Simulation summary

LiIrSe2 in R-3m by HSE06 → bulk modulus B_0 63 GPa
MoCuAl4 in No. 139 by PET-MAD-S 1.6 (machine-learned potential) → bulk modulus B_0 93 GPa
BaSrAg2As2 in No. 164 by PET-OMAD-S (machine-learned potential) → bulk modulus B_0 51 GPa
Ca2Al3SnGe4 in No. 8 by PET-MAD-S 1.6 (machine-learned potential) → bulk modulus B_0 54 GPa
RbMgCuSe2 in No. 67 by MACE-MPA-0 (machine-learned potential) → bulk modulus B_0 17 GPa
Fe2Rh6AlGa3 in I4mm by PET-OMat-S (machine-learned potential) → bulk modulus B_0 181 GPa
Mo2SiC in Imm2 by PBEsol → bulk modulus B_0 292 GPa
Mg2LuAg in No. 216 by SevenNet-l3i5 (machine-learned potential) → bulk modulus B_0 52 GPa
BaIn2SnO6 in No. 146 by SevenNet-l3i5 (machine-learned potential) → bulk modulus B_0 116 GPa
ordered Cs0.5Rb1.5Te in No. 115 by PET-OMat-S (machine-learned potential) → bulk modulus B_0 11 GPa
ZrTa in No. 129 by PBEsol → bulk modulus B_0 129 GPa
Sr2LaNbO6 in No. 148 by MACE-MPA-0+D3(BJ) (machine-learned potential) → bulk modulus B_0 121 GPa